Computed values

compound & space group & case & theory & remark & dissolution energy of In with elemental bulk In and Nb as reference states [eV] \\
\hline
niobium silicide NbSi$_2$ & P6$_2$22, No. 180 & substitutional In on the Nb site & DFT-r2SCAN & not checked against measurements & 4.88 \\